First-principles data

r2SCAN+rVV10 run on Nb3In2Se4S2 (#187) finished: formation energy from the elements = -0.94 eV/atom